When a (1 0 1) slab of Bi<sub>2</sub>O<sub>2</sub>Se (I4/mmm) (11.2 Å slab) is calculated with PBE, the calculated minimum direct energy gap is 1.513 eV.